First-principles data

compound  symmetry  system  functional  remark  result  observed
NiAs-type nickel monotelluride  -  (10$\bar{1}$0) face, 10.3 Å film  PBEsol  -  surface energy 0.64 J/m²  -
trigonal Ca1 F6 Sr2  #164  neutral vacancy on the Ca sublattice, 36-atom cell  PBE  -  net spin moment of the cell 2 μB; largest spin moment on one atom 0.195 μB  -
trigonal ordered PbS$_{0.5}$Se$_{0.5}$  #156  (11$\bar{2}$0) face, 8.4 Å film  optB88-vdW  -  electron affinity 3.71 eV  -
hexagonal manganese bismuthide  #194  (10$\bar{1}$0) face, 14.9 Å film  PBEsol  -  density of states within about 0.2 eV of the Fermi level 0.491 states/eV per atom; spin polarisation near the Fermi level -9.84 %; largest spin moment on one atom 3.686 μB  -
Li2PdAl  F-43m  -  WC  doubtful  density of states within about 0.4 eV of the Fermi level 0.377 states/eV per atom  -
ramsdellite manganese(IV) oxide  -  -  PBE  not the ground state  theoretical band gap 0.54 eV  MnO2 (β, P42/mnm): band gap 0.26 eV
Ruddlesden-Popper dibarium stannate  #139  (001) face, 19.9 Å film  HSE06@PBE  -  ionization potential 5.03 eV  -
rhombohedral Al3 Mg1 O8 Sc1 Zn1  #160  -  PBEsol  -  density 4.044 g/cm³; mean distance to the nearest neighbour 1.940 Å; lattice constant a 5.784 Å; lattice constant c 14.61 Å; mean distance from Al to its 6 nearest neighbours 1.934 Å; mean distance from Sc to its 6 nearest neighbours 2.068 Å  -
triclinic Ge3 Mg4 N8 Si1  #1  -  PBE+D3  doubtful: it includes the strain energy of another functional's geometry  energy of mixing from MgGeN2 and MgSiN2 in the Pna21 structure 5.036 meV/atom  -
monoclinic Hf1 Se4 Sn1  #10  -  PBE  -  density of states within about 0.2 eV of the Fermi level 0.223 states/eV per atom  -
monoclinic Cl3 I1 Tl2 Zn1  #4  -  PBE  -  energy of mixing from Tl2ZnI4 and Tl2ZnCl4 in the P21 structure 10.44 meV/atom  -
orthorhombic P2 Ta1 V1  #44  (100) face, 6.5 Å film  vdW-DF  -  work function 4.65 eV  -
rhombohedral In1 Sb1 Se2 Te1  #160  neutral vacancy on the Te sublattice, 35-atom cell, from the pure elements  PBE+D3(BJ)  doubtful  formation energy 1.41 eV  -
rhombohedral ordered W$_{0.8}$Mo$_{0.2}$  #166  Nb replacing Mo, 1 in 7  PBEsol  -  substitution energy -0.31 eV  -
monoclinic Ga2 In4 Se5 Te1  #8  -  HSE06@PBE  -  theoretical band gap 0.89 eV  -
β-manganese(II) pyrovanadate  #12  (110) face, 15.3 Å film  PBE+U  doubtful: it includes the strain energy of another functional's geometry  surface energy 0.50 J/m²  -